Computed values

Calculations on Hf6IrSn2 in P-62m with r2SCAN yield a volume of 21.2 Å^3/atom.

With r2SCAN, we obtain for Y2IrZn16 in R3m a D(EF) of 0.40 per eV per atom.

Calculations on CrO(PO4) in Pnma with r2SCAN+U yield a Néel transition temperature of 15 K, a MFA critical temperature Tc of 27 K, a paramagnetic Curie temperature θp of -16 K, a magnon band width of 14 meV, a maximum spin-wave velocity of 5.2 km s⁻¹ and a smallest spin wave velocity of 3.0 km s⁻¹.

With r2SCAN, we obtain for the 193Ir nuclear gamma resonance (NGR) spectrum of Lu2HfIr3 in P4/mmm a ⟨δ⟩ relative to Ir metal of 1.13 mm/s.

Calculations on TiNi2Ir in P4/mmm with r2SCAN yield a Ti 3d electron count per atom (filled states) of 2.9, an occupied Ti 3d band center relative to the Fermi level of -2.90 eV, a Ni 3d electron count per atom (filled states) of 8.8, an occupied Ni 3d band center relative to the Fermi level of -2.17 eV, an Ir 5d electron count per atom (filled states) of 8.1 and an occupied Ir 5d band center relative to the Fermi level of -3.42 eV.

With r2SCAN+U, we obtain for Ca3LaCr2Ti2O12 in P1 an electron effective mass m* of 4.70 m_0.

With r2SCAN+rVV10, we obtain for Pr(NO3)3·6H2O in P-1 (remark: 4f levels left out) a theoretical Eg of 3.87 eV.

With r2SCAN, we obtain for BaAg10Zn2 in Fmmm a D(EF) of 0.31 per eV per atom.